Simulation summary

- Ca4YIn5 intermetallic (P4/mmm), (110) slab, 10.7 Å film: DFT-r2SCAN mean nearest-neighbor separation 3.271 Å, slab thickness between the outermost nuclei 8.684 Å, shortest nearest-neighbor distance 3.189 Å
- Ta2WMn intermetallic (Fm-3m), (110) slab, 6.6 Å film: DFT-PBEsol mean nearest-neighbor separation 2.666 Å, slab thickness between the outermost nuclei 4.384 Å, shortest nearest-neighbor distance 2.629 Å
- MnFe3PtPd (Pmm2), (110) surface, 8.5 Å film: DFT-r2SCAN mean nearest-neighbor separation 2.574 Å, slab thickness between the outermost nuclei 7.037 Å, shortest nearest-neighbor distance 2.513 Å
- SrMg2Sn2 (P4/nmm), (100) surface, 4.7 Å film: DFT-r2SCAN mean nearest-neighbor separation 2.964 Å, slab thickness between the outermost nuclei 3.016 Å, shortest nearest-neighbor distance 2.806 Å
- PtAgCu2 (I4/mmm), (100) surface, 8.0 Å film: DFT-r2SCAN mean nearest-neighbor separation 2.576 Å, slab thickness between the outermost nuclei 6.243 Å, shortest nearest-neighbor distance 2.549 Å
- ZnTeMoO6 (P21212), 2D form, 1 layer: HSE06+D3 mean nearest-neighbor separation 1.832 Å, thickness excluding van der Waals radii 7.603 Å, unit-cell parameter a 4.998 Å, unit-cell parameter b 5.253 Å
- Ti2InN, (11-20) film, about 9 Å thick (on the ordered crystal's own axes), with Sc for the outermost In: DFT-PBEsol mean nearest-neighbor separation 2.223 Å, thickness excluding van der Waals radii 7.950 Å, distance from a substituent to the closest unsubstituted atom of the slab 2.993 Å
- scandium palladium silicide ScPdSi (P-6m2), (11-20) slab, 4.2 Å film: DFT-r2SCAN mean nearest-neighbor separation 2.531 Å, slab thickness between the outermost nuclei 2.167 Å, shortest nearest-neighbor distance 2.457 Å
- Ga5PAs2Sb2 (I-4m2), (100) slab, 8.2 Å film: DFT-HSE06 mean nearest-neighbor separation 2.461 Å, slab thickness between the outermost nuclei 7.248 Å, shortest nearest-neighbor distance 2.335 Å
- La2Ni2Ga intermetallic (C2/c), (100) slab, 13.6 Å film: DFT-r2SCAN mean nearest-neighbor separation 2.578 Å, slab thickness between the outermost nuclei 12.25 Å, shortest nearest-neighbor distance 2.406 Å
- TaRh intermetallic (P4/nmm), (001) slab, 17.9 Å film: DFT-r2SCAN mean nearest-neighbor separation 2.602 Å, slab thickness between the outermost nuclei 15.92 Å, shortest nearest-neighbor distance 2.512 Å
- Zn2Al7 intermetallic (P-31m), (10-10) slab, 8.5 Å film: DFT-r2SCAN mean nearest-neighbor separation 2.695 Å, slab thickness between the outermost nuclei 6.755 Å, shortest nearest-neighbor distance 2.657 Å
- BaAg intermetallic, (010) surface slab, about 10 Å thick, with Cd for the outermost Ag: DFT-PBEsol mean nearest-neighbor separation 3.168 Å, thickness excluding van der Waals radii 7.470 Å, distance from a substituent to the closest unsubstituted atom of the slab 2.919 Å
- Y5IrZn4 intermetallic (P4/mmm), (110) slab, 4.9 Å film: DFT-r2SCAN mean nearest-neighbor separation 2.890 Å, slab thickness between the outermost nuclei 2.921 Å, shortest nearest-neighbor distance 2.748 Å
- trigonal Na3InCl6, (0001) slab, 6.2 Å film: DFT-HSE06 mean nearest-neighbor separation 2.576 Å, slab thickness between the outermost nuclei 3.966 Å, shortest nearest-neighbor distance 2.533 Å
- SrSc4Zn5 intermetallic (P4/mmm), (110) slab, 4.8 Å film: DFT-r2SCAN mean nearest-neighbor separation 2.766 Å, slab thickness between the outermost nuclei 3.472 Å, shortest nearest-neighbor distance 2.660 Å
- rubidium sodium selenide RbNaSe (P4/nmm), (100) slab, 9.6 Å film: DFT-HSE06 mean nearest-neighbor separation 2.999 Å, slab thickness between the outermost nuclei 7.260 Å, shortest nearest-neighbor distance 2.769 Å
- CrSCl (Pmmn), 2D form, 1 layer: r2SCAN+rVV10 mean nearest-neighbor separation 2.369 Å, thickness excluding van der Waals radii 5.320 Å, unit-cell parameter a 3.423 Å, unit-cell parameter b 4.752 Å
- Ru5Ir4 intermetallic (I4/mmm), (100) slab, 4.0 Å film: DFT-r2SCAN mean nearest-neighbor separation 2.509 Å, slab thickness between the outermost nuclei 2.485 Å, shortest nearest-neighbor distance 2.435 Å
- W4Mo5 intermetallic (I4/mmm), (110) slab, 6.7 Å film: DFT-r2SCAN mean nearest-neighbor separation 2.673 Å, slab thickness between the outermost nuclei 4.318 Å, shortest nearest-neighbor distance 2.666 Å
- CoVO4 (Cmcm), (110) surface, 13.5 Å film: DFT-r2SCAN mean nearest-neighbor separation 1.728 Å, slab thickness between the outermost nuclei 12.04 Å, shortest nearest-neighbor distance 1.653 Å
- Sc2Sb, (101) film, about 7 Å thick, with Y for the outermost Sc: DFT-PBEsol mean nearest-neighbor separation 2.962 Å, thickness excluding van der Waals radii 6.471 Å, distance from a substituent to the closest unsubstituted atom of the slab 2.895 Å
- LaZr2Ga2 intermetallic (I4/mmm), (100) slab, 6.4 Å film: DFT-r2SCAN mean nearest-neighbor separation 2.788 Å, slab thickness between the outermost nuclei 4.258 Å, shortest nearest-neighbor distance 2.524 Å
- InGaBi2 intermetallic (C2/m), (110) slab, 8.5 Å film: DFT-PBEsol mean nearest-neighbor separation 2.865 Å, slab thickness between the outermost nuclei 6.597 Å, shortest nearest-neighbor distance 2.805 Å
- Ti5Nb2 intermetallic (C2/c), (001) slab, 13.4 Å film: DFT-r2SCAN mean nearest-neighbor separation 2.684 Å, slab thickness between the outermost nuclei 12.92 Å, shortest nearest-neighbor distance 2.563 Å
- yttrium ruthenium gallium germanide Y3RuGa3Ge2 (P-62m), (10-10) slab, 17.9 Å film: DFT-r2SCAN mean nearest-neighbor separation 2.721 Å, slab thickness between the outermost nuclei 16.70 Å, shortest nearest-neighbor distance 2.601 Å
- Ti3In intermetallic, (10-10) surface slab, about 10 Å thick, with Sn for the outermost In: DFT-PBEsol mean nearest-neighbor separation 2.827 Å, thickness excluding van der Waals radii 8.589 Å, distance from a substituent to the closest unsubstituted atom of the slab 2.927 Å
- CdHg2Zn2Se5 (I-4m2), (100) surface, 8.3 Å film: DFT-HSE06 mean nearest-neighbor separation 2.514 Å, slab thickness between the outermost nuclei 7.036 Å, shortest nearest-neighbor distance 2.411 Å
- Ta5W4Ru intermetallic (P4/mmm), (110) slab, 9.0 Å film: DFT-r2SCAN mean nearest-neighbor separation 2.704 Å, slab thickness between the outermost nuclei 6.779 Å, shortest nearest-neighbor distance 2.565 Å
- Mg2Si (P-62m), (10-10) surface, 6.1 Å film: DFT-r2SCAN mean nearest-neighbor separation 2.660 Å, slab thickness between the outermost nuclei 4.527 Å, shortest nearest-neighbor distance 2.610 Å
- Pb2SeTe (I41/amd), (100) slab, 6.3 Å film: DFT-HSE06 mean nearest-neighbor separation 2.904 Å, slab thickness between the outermost nuclei 3.442 Å, shortest nearest-neighbor distance 2.805 Å
- Ir2ZnAl (Fm-3m), (110) surface, 12.7 Å film: DFT-r2SCAN mean nearest-neighbor separation 2.566 Å, slab thickness between the outermost nuclei 10.99 Å, shortest nearest-neighbor distance 2.525 Å